First-principles data

GFN1-xTB (tight binding) predicts that anatase TiO₂ (+1% uniaxial strain along [110]) has a calculated E_g (direct) of 1.755 eV. Experiment gives unstrained TiO2 (anatase, I41/amd) a smallest direct gap of 3.5 eV.
r2SCAN gives VAu [P4/mmm] a N(E) within ~0.4 eV of E_F of 1.149 states/eV per atom and a largest normal-mode wavenumber at the simulation cell's Brillouin-zone center of 230.6 cm^-1.
MS0 gives Ba₂CaF₆ [Immm] an atomic volume of 18 Å3/atom.
rVV10 gives YClBr₂ [C2/m] (+0.75% biaxial strain in the (001) plane) an atomic volume of 34 Å3/atom.
HSE06+D3(BJ) predicts that Cu₃PO₄ [P3̄m1] has a calculated E_g (direct) of 2.409 eV.
r2SCAN gives K₂Cu₂SSe [Amm2] a D_calc of 3.065 g/cm3, a mean nearest-neighbour (NN) spacing of 2.534 Å, a unit-cell parameter a of 4.916 Å, a lattice parameter b of 4.815 Å, a lattice constant c of 14.48 Å and a K-site bond length averaged over the 9 nearest neighbours of 3.435 Å.
M06 gives akimotoite (MgSiO₃) [R3̄] a calculated bandgap of 9.2 eV. In the lab, MgSiO3 (enstatite, Pbca) shows a band gap of 8.8 eV (300 K, normal-incidence specular reflectance).
mBEEF gives HfSnO4 [Pmmm] a calculated E_g (direct) of 2.722 eV.